{"formula": "Cu4BeO5", "sg": "I-4m2", "xc": "r²SCAN+U", "incompressibility [GPa]": 176}
{"formula": "SbAsTe₃", "sg": "C2/m", "xc": "r²SCAN+rVV10", "incompressibility [GPa]": 25}
{"formula": "AlIrMn₆", "sg": "Amm2", "xc": "r²SCAN", "incompressibility [GPa]": 110}
{"formula": "WMnBa₄LiTeO₁₂", "sg": "P3̄m1", "xc": "r²SCAN+U", "incompressibility [GPa]": 93}
{"formula": "Hg₃BiSeS₃Br", "sg": "P6₃mc", "xc": "r²SCAN+rVV10", "incompressibility [GPa]": 32}
{"formula": "4H-RhBaO₃", "sg": "P6₃/mmc", "xc": "PBEsol", "incompressibility [GPa]": 123}
{"formula": "MoSr₂O₄", "sg": "Cmce", "xc": "r²SCAN+U", "incompressibility [GPa]": 131}
{"formula": "Co₃Nb₅", "sg": "Im3̄m", "xc": "r²SCAN", "incompressibility [GPa]": 185}
{"formula": "Y2Mn3Ni", "sg": "R-3m", "xc": "r²SCAN", "incompressibility [GPa]": 66}
{"formula": "MgPdTe", "sg": "P-43m", "xc": "r²SCAN+rVV10", "incompressibility [GPa]": 79}
{"formula": "CoFe₇Ta₃Zr", "sg": "P3m1", "xc": "PBEsol", "incompressibility [GPa]": 221}
{"formula": "TiO₂", "sg": "C2/c", "xc": "r²SCAN", "incompressibility [GPa]": 30, "measured": "TiO2 (rutile, P42/mnm): bulk modulus 215.5 GPa (adiabatic, ultrasonic)"}
{"formula": "Fe₅W₈Ti₂", "sg": "P4₂/mnm", "xc": "r²SCAN", "incompressibility [GPa]": 229}
{"formula": "Cd3InCr8AsSe3S12", "sg": "Pm", "xc": "r²SCAN", "incompressibility [GPa]": 84}
{"formula": "ThCo2", "sg": "P4332", "xc": "r²SCAN", "incompressibility [GPa]": 114}
{"formula": "VRbP₂O₇", "sg": "P2₁/c", "xc": "r²SCAN+U", "incompressibility [GPa]": 61}